Calculated properties

According to r²SCAN ΔSCF on HSE06 geometries, an O atom (bonded to 3 Al at 1.72 to 1.83 Å; 2.3 Å from the defect's centre; 2.6 Å into the amorphous Al2O3 from the interface) at an O vacancy (charge 0; 4.2 Å into the amorphous Al2O3 from the interface) in a stack of a-HfO2 on a-Al2O3 (remark: atoms' shifts narrowly missed their lab check; one small model of the interface) has a ΔE_B(O 1s) relative to the same atom in the defect-free system of 0.01 eV.
At the HSE06 ΔSCF on r²SCAN geometries level, an O atom (neighbours Ga at 1.86 Å (which has 4 O), In at 2.09 Å (5 O), In at 2.22 Å (5 O); 2.57 Å from the defect) at an O vacancy (charge 0; the missing O was bonded to 3 In and 1 Ga; nearest metals Ga at 1.6 Å, In at 2.0 Å, In at 2.3 Å, In at 2.7 Å and Ga at 3.4 Å) in non-crystalline In-Ga oxide of metal composition In:Ga = 3:1 (remark: not checked against measurements; a learned potential made the glass; it may ionize in a larger cell) shows an O 1s core-level shift (CLS) from the mean O binding energy in the pristine film of 0.01 eV.
According to r²SCAN ΔSCF, an O atom (neighbours In at 2.11 Å (which has 5 O), In at 2.12 Å (6 O), In at 2.15 Å (4 O); 2.46 Å from the defect) at interstitial H (charge -1; as H on metal; nearest metals In at 1.9 Å, In at 2.0 Å, In at 2.6 Å, In at 3.2 Å and In at 3.5 Å) in non-crystalline In-Zn oxide of metal composition In:Zn = 1:1 (remark: not checked against measurements; a learned potential made the glass; usually not the lowest form at this charge; without the cell's charged background, about 0.2 eV higher per unit of positive charge) has an O 1s core-level shift (CLS) from the mean O binding energy in the pristine film of -0.42 eV.
According to HSE06 ΔSCF, an O atom (bonded to 2 Si at 1.62 to 1.63 Å with an angle of 129°; 4.1 Å from the defect's centre; 2.1 Å into the amorphous SiO2 from the interface) at an O dangling bond (backed by one Si) with added CH3 (charge 0; 4.8 Å into the amorphous SiO2 from the interface) in a stack of SiO2 on Si(001) (remark: atoms' shifts narrowly missed their lab check; one small model of the interface) has a ΔE_B(O 1s) relative to the same atom in the defect-free system of -0.33 eV.
According to r²SCAN ΔSCF, the Hf–O complex (Hf_La–O_i) in hexagonal La2O3 (charge +1, on the O site with 6 La at 2.73 Å, atom: O with 1 O at 1.47 Å, 1 Hf at 2.24 Å and 3 La at 2.50 to 3.11 Å, part of the defect) (remark: such values missed their lab check) has an O 1s core-level binding energy shift relative to the average over O sites in the perfect crystal of 3.00 eV, an initial-state contribution to the O 1s core-level shift relative to the average over O sites in the perfect crystal of 2.59 eV and a final-state contribution to the O 1s core-level shift relative to the average over O sites in the perfect crystal of 0.41 eV.
At the PBEsol ΔSCF on HSE06 geometries level, an O atom (bonded to 1 H at 1.05 Å, 1 Ga at 1.87 Å and 1 In at 2.14 Å; bonded to the added H; 5.9 Å into the amorphous In3GaZn2O8 from the interface) at interstitial H (charge +1; 6.2 Å into the amorphous In3GaZn2O8 from the interface) in a stack of a-HfO2 on a-In3GaZn2O8 (remark: atoms' shifts narrowly missed their lab check; one small model of the interface) shows a ΔE_B(O 1s) relative to the same atom in the defect-free system of 1.14 eV, an initial-state component of the O 1s CLS vs. the same atom in the defect-free cell of 0.60 eV and a final-state contribution to the O 1s core-level shift relative to the same atom without the defect of 0.54 eV.
According to HSE06 ΔSCF, an O atom (bonded to 2 Si at 1.60 to 1.62 Å with an angle of 116°; 2.6 Å from the defect's centre; 4.1 Å into the amorphous Si2N2O from the other interface) at a Si dangling bond (backed by two N and one O) with added OH (charge 0; 3.9 Å into the amorphous Si2N2O from the interface) in a stack of (001)Si/Si2N2O structure (remark: atoms' shifts narrowly missed their lab check; one small model of the interface) has an O 1s chemical shift from the average binding energy in the bulk-like region of the amorphous Si2N2O in the absence of the defect of 0.74 eV.
According to PBEsol ΔSCF on HSE06 geometries, an O atom (bonded to 2 Al at 1.74 to 1.79 Å with an angle of 116°; 3.2 Å from the defect's centre; 3.1 Å into the amorphous Al2O3 from the interface at the Si face (0001) of 4H-SiC) at an O vacancy (charge 0; 2.9 Å into the amorphous Al2O3 from the interface at the Si face (0001) of 4H-SiC) in a stack of Al2O3/4H-SiC(0001) (remark: atoms' shifts narrowly missed their lab check; one small model of the interface) has a ΔE_B(O 1s) relative to the same atom in the defect-free system of -0.04 eV, an initial-state component of the O 1s CLS vs. the same atom in the defect-free cell of 0.10 eV and a final-state contribution to the O 1s core-level shift relative to the same atom without the defect of -0.14 eV.
According to LAK ΔSCF on r²SCAN geometries, an O atom (neighbours Ga at 1.86 Å (which has 4 O), Zn at 2.00 Å (4 O), Zn at 2.01 Å (2 O), Zn at 2.31 Å (4 O); 2.87 Å from the defect) at an O vacancy with one H 2.3 Å away (charge -1; as H on metal; the missing O was bonded to 1 Ga and 3 Zn; the metals nearest to the vacant site are Zn at 1.3 Å, Ga at 1.5 Å, Zn at 2.0 Å, Zn at 2.4 Å and Zn at 3.5 Å) in non-crystalline Ga-Zn oxide of metal composition Ga:Zn = 1:5 (remark: not checked against measurements; a learned potential made the glass; metals trap two of the electrons, and in HSE06 such forms are almost never as stable as charge +1; without the cell's charged background, about 0.2 eV higher per unit of positive charge) has an O 1s core-level shift (CLS) from the mean O binding energy in the pristine film of 0.25 eV.
At the HSE06 ΔSCF level, an O atom (bonded to 3 Al at 1.71 to 1.88 Å; 5.2 Å into the amorphous Al2O3 from the interface) in a stack of Al2O3 on Ga-terminated GaSb(001) (remark: atoms' shifts narrowly missed their lab check; one small model of the interface) shows an O 1s binding energy shift relative to the average inside the amorphous Al2O3 of -0.64 eV.
According to r²SCAN ΔSCF on r²SCAN+rVV10 geometries, an O atom (in C2H6GaO; bonded to H and Ga, and to Hf of the surface) of the adsorbed product of the step O-GaEt2* + H2O → O-GaEt(OH)* + C2H6 (earlier: GaEt3 binds at O-H and loses Et as C2H6) on monoclinic HfO2(-111) hydroxylated to 2.3 bridged and 2.3 terminal OH groups/nm² (coverage 0.76 per nm²) (remark: not checked against measurements; the product may have lower forms) has an O 1s core-level shift with respect to O bound to 2 H atoms in gaseous H2O of -2.72 eV, an initial-state term of ΔE_B(O 1s) relative to O attached to 2 H in H2O gas of 0.42 eV and a final-state relaxation contribution to the O 1s chemical shift from oxygen bonded to 2 hydrogen atoms in the free H2O molecule of -3.14 eV.
According to r²SCAN ΔSCF on HSE06 geometries, an O atom (bonded to 2 Ga at 1.84 to 1.93 Å and 1 In at 2.16 Å; 1.5 Å from the defect's centre; 6.6 Å into the amorphous InGa3Zn2O8 from the interface) at an O vacancy (charge +2; 6.5 Å into the amorphous InGa3Zn2O8 from the interface) in a stack of a-Al2O3 on a-InGa3Zn2O8 (remark: atoms' shifts narrowly missed their lab check; one small model of the interface; includes a wider rearrangement of the stack; atoms move off their sites) has an O 1s chemical shift from the average binding energy in the bulk-like region of the amorphous InGa3Zn2O8 in the absence of the defect of 1.01 eV.